DFT results

AM05 run on rhombohedral Co₂NiAl₄ (R3m, #160) finished: magnetic moment per atom = 0.1 μB per atom
r2SCAN+rVV10 run on tetragonal MnAuAg (I4mm, #107), (110) slab, 4.7 Å slab finished: magnetic moment per atom = 1.5 μB per atom
DFT-LDA run on tetragonal Ti₂Ni (I4/mmm, #139), (001) slab, 14.4 Å slab finished: magnetic moment per atom = 0.0 μB per atom
r2SCAN+rVV10 run on tetragonal Mn₃Fe₄ (I4/mmm, #139), (001) slab, 9.8 Å slab finished: magnetic moment per atom = 2.6 μB per atom
DFT (r2SCAN) run on monoclinic Sc₂FeC₂ (C2/m, #12), (001) slab, 10.8 Å slab finished: magnetic moment per atom = 0.2 μB per atom
GAM run on monoclinic VTaO₄ (P2₁/c, #14) finished: magnetic moment per atom = 0.3 μB per atom
DFT (PBEsol) run on V2Mn3CoSi2 (R3m), (11-20) surface, 3.9 Å film (remark: doubtful) finished: magnetic moment per atom = 0.4 μB per atom
r2SCAN+rVV10 run on rhombohedral Co₂AgCu (R3m, #160), (112̄0) slab, 5.2 Å slab finished: magnetic moment per atom = 1.0 μB per atom